First-principles data

| Crystal | Space group | Theory | Remark | Result |
|---|---|---|---|---|
| Li₂CP₂ | Fmmm | HSE06@PBE | - | calculated E_g 1.48 eV |
| ZrBr (zirconium monobromide) | R3̄m | r²SCAN | doubtful | density of states within about 0.2 eV of the Fermi energy 0.170 states/eV per atom |